SevenNet-0 (machine-learned potential) run on cubic manganese platinum antimonide (MnPtSb) in F-43m (remark: without LO-TO splitting) finished: highest zone-center phonon frequency = 168 cm⁻¹
DFT (PBE) run on niobium selenide (NbSe2), two-dimensional crystal, biaxial strain ε∥ = -0.75% (remark: without LO-TO splitting) finished: highest zone-center phonon frequency = 290 cm⁻¹
MACE-MPA-0 (machine-learned potential) run on rhombohedral lead tin selenide (Pb4Sn3Se7) in R-3m (remark: without LO-TO splitting) finished: highest zone-center phonon frequency = 164 cm⁻¹
DFT (PBE) run on rock-salt ZrN in Fm-3m, -2.4% uniaxial strain along [001] (remark: without LO-TO splitting) finished: highest zone-center phonon frequency = 540 cm⁻¹
DFT-LDA run on orthorhombic intermetallic PdCuNiSn in Pmn2_1 (remark: without LO-TO splitting) finished: highest zone-center phonon frequency = 244 cm⁻¹
PET-OMat-S (machine-learned potential) run on orthorhombic hafnium tungsten titanium oxide (HfWTi2O8) in C222 (remark: without LO-TO splitting) finished: highest zone-center phonon frequency = 818 cm⁻¹
SevenNet-l3i5 (machine-learned potential) run on monoclinic indium gallium aluminum nitride (In3GaAlN5) in Cm (remark: without LO-TO splitting) finished: highest zone-center phonon frequency = 650 cm⁻¹
PBE+D3(BJ) run on 1T-TiSe2, -1.2% equibiaxial strain in (0001) (remark: without LO-TO splitting) finished: highest zone-center phonon frequency = 320 cm⁻¹
PET-OMat-S (machine-learned potential) run on orthorhombic VMoGeSi3 in Amm2 (remark: without LO-TO splitting) finished: highest zone-center phonon frequency = 362 cm⁻¹
PET-MAD-S 1.6 (machine-learned potential) run on InGaNAs in P3m1 (remark: without LO-TO splitting) finished: highest zone-center phonon frequency = 504 cm⁻¹
r2SCAN meta-GGA run on hexagonal titanium sulfide (TiS) in P6_3/mmc, +2.25% equibiaxial strain in (0001) (remark: without LO-TO splitting) finished: highest zone-center phonon frequency = 343 cm⁻¹
PET-OMat-S (machine-learned potential) run on hexagonal intermetallic NbMnFe4 in P-6m2 (remark: without LO-TO splitting) finished: highest zone-center phonon frequency = 354 cm⁻¹
DFT (PBE) run on rhombohedral Al2AsSb in R3m, +1.6% equibiaxial strain in (10-10) (remark: without LO-TO splitting) finished: highest zone-center phonon frequency = 334 cm⁻¹
DFT (PBEsol) run on CuAlTi2O6 in R3, +1.2% biaxial strain in the (0001) plane (remark: without LO-TO splitting) finished: highest zone-center phonon frequency = 691 cm⁻¹
PET-OMat-S (machine-learned potential) run on orthorhombic chromium rhenium cobalt phosphide (CrReCo2P2) in Pmn2_1 (remark: without LO-TO splitting) finished: highest zone-center phonon frequency = 442 cm⁻¹
RPBE run on orthorhombic CdZn3SeTe3 in Pmm2 (remark: without LO-TO splitting) finished: highest zone-center phonon frequency = 195 cm⁻¹